| Crystal | Case | Method | Remark | Fermi level above the amorphous Al2O3 VBM at which charge states +1 and 0 have equal formation energy [eV] | Fermi level above the amorphous Al2O3 VBM at which charge states 0 and -1 have equal formation energy [eV] |
|---|---|---|---|---|---|
| V_O + Cl near the interface of a-Al2O3 on a-SiO2 | 0.6 angstroms inside the Al2O3 (amorphous) from interface 1 | TASK | one site in one model; a metastable level in HSE06; includes a wider rearrangement of the stack; its depth differs with its charge; the same calculation in HSE06 missed its lab check | 3.95 | 2.84 |